At the r2SCAN level, the uranium rhodium germanide URhGe in P6̄2m, hexagonal shows a density of 12.12 g/cm^3, an energy above the convex hull of competing phases of 18 meV/atom, a cohesive energy of the solid of 5.65 eV atom⁻¹ and a DOS at E_F of 0.89 per eV per atom.
At the PBE level, Pt₃Ga₇ intermetallic in Im3̄m, cubic shows a density of 10.12 g/cm^3, an energy above the convex hull of competing phases of -13 meV/atom, a cohesive energy of the solid of 4.03 eV atom⁻¹ and a DOS at E_F of 0.25 per eV per atom.
According to r2SCAN, the cobalt aluminum silicide CoAlSi in Cmce, orthorhombic (no spin) has a density of 4.76 g/cm^3, a cohesive energy of the solid of 4.66 eV atom⁻¹ and a DOS at E_F of 0.202 per eV per atom.
At the PBE level, the manganese osmium arsenide MnOsAs in P6̄2m, hexagonal shows a density of 11.85 g/cm^3, an energy above the convex hull of competing phases of 276 meV/atom, a cohesive energy of the solid of 4.98 eV atom⁻¹ and a DOS at E_F of 0.51 per eV per atom.
According to r2SCAN+rVV10, InSbF₆ in R3̄, rhombohedral has a density of 4.76 g/cm^3, an energy above the convex hull of competing phases of 250 meV/atom and a cohesive energy of the solid of 3.77 eV atom⁻¹.
At the r2SCAN level, TaAsO₄ in Cc, monoclinic shows a density of 6.62 g/cm^3, an energy above the convex hull of competing phases of 35 meV/atom and a cohesive energy of the solid of 5.99 eV atom⁻¹.
At the r2SCAN level, La₂BiO₃Br₃ in Cmme, orthorhombic shows a density of 6.37 g/cm^3 and a cohesive energy of the solid of 5.13 eV atom⁻¹.
At the r2SCAN level, SbBO3 in P21/c (no spin) shows a density of 4.16 g/cm^3 and a cohesive energy of the solid of 5.38 eV atom⁻¹.